According to PET-OMat-S (machine-learned potential), a neutral beryllium antisite on the chromium site in Be2Cr in No. 194 (36-atom cell, Be-rich) has a formation energy of 0.64 eV.

According to PBEsol, a neutral carbon vacancy defect in Zr4CN3 in No. 166 (32-atom cell, from the pure elements) (remark: doubtful: it includes the strain energy of another functional's geometry) has a formation energy of 1.70 eV.

At the PBE level, a neutral vanadium vacancy defect in rutile-type VF2 (24-atom cell, F-rich) shows a formation energy of -8.25 eV.

At the r2SCAN level, a neutral carbon vacancy defect (site 1 of 3) in Ti8C5 in No. 166 (26-atom cell, C-rich) (remark: doubtful: it includes the strain energy of another functional's geometry) shows a formation energy of 3.11 eV.